Simulation summary

Calculations on CsRbAgTaTe4 (space group P-1, #2) (temperature: 300) with Boltzmann equation in r2SCAN+rVV10 yield a mean relative spectral width of the phonon modes at room temperature from Boltzmann transport theory at the r²SCAN level of 9.31 %.

Calculations on MgFeScO4 (space group P4122, #91) with r2SCAN+U yield a maximum local magnetic moment of 3.85 μB, a magnetisation μ0M of 0.00 T and an energy of the lowest non-ferromagnetic order relative to the ferromagnetic state of -13 meV per magnetic atom.

Calculations on K2(NO3)(N3) (space group Pmc21, #26) with HSE06 yield a calculated Eg of 3.31 eV.

With r²SCAN, we obtain for AlB2-type ZrB2 a bulk modulus B0 of 243 GPa. In experiments on it, the bulk modulus is 218 GPa.